Computed values

Q: What does DFT (r2SCAN) give for W2MoGe2Si4 (Imm2) (remark: doubtful)?
A: The average DOS within approximately ±0.2 eV of the Fermi level is 0.091 states/eV per atom.

Task: estimate the DFT (r2SCAN) result for an aluminum atom occupying a tin lattice site in cadmium tin arsenide (R-3m, #166) (substituted fraction x = 1/7) (remark: doubtful: it includes the strain energy of another functional's geometry).
Answer: substitutional energy -0.26 eV

Task: estimate the PBE+D3(BJ) result for the (110) surface of Li2ZnGe (F-43m) (10.8 Å film).
Answer: average DOS within approximately ±0.2 eV of the Fermi level 0.151 states/eV per atom

Task: estimate the DFT-PBE result for the (100) surface plane of NiPdGeSi (Pmn2$_1$, #31) (slab thickness = 7.0 Å).
Answer: workfunction 4.52 eV

Q: What does HSE06@PBE give for the (0001) surface plane of ordered Si$_{0.5}$Ge$_{0.5}$ (P-6m2, #187) (19.4 Å film with H-terminated surfaces)?
A: The conduction band minimum below the vacuum level is 3.43 eV.

Task: estimate the DFT-PBEsol result for TiCrSb2 (P-3m1).
Answer: ΔH$_f$ -0.19 eV per atom

Task: estimate the DFT-PBE result for ordered Al$_{0.5}$Ga$_{0.5}$Sb (P-4m2, #115).
Answer: mean atomic volume 30.0 Å^3/atom

Task: estimate the DFT-PBEsol result for a (010) slab of iron nickel boride FeNiB$_2$ (~9 Å thick, indexed on the ordered crystal's axes, outermost Fe replaced by Pd).
Answer: average nearest-neighbour interatomic distance 1.929 Å, thickness d from the bottommost to the topmost atom 7.894 Å and first-neighbor distance from a substitutional site to the film's host atoms 2.127 Å